Computed values

undercoordinated In with one dangling bond, two bonds to P and one to O near the interface of Al2O3-capped, In-terminated InP(001), 0.4 Å inside InP from interface 1, the cation-terminated top InP (001) surface capped by Al2O3
functional: TASK
remark: one site in one model; shallow levels aren't counted; includes a wider rearrangement of the stack
equilibrium charge state with EF = E_VBM of InP: 1 e
charge state with the lowest formation energy for EF at the CBM of InP: -1 e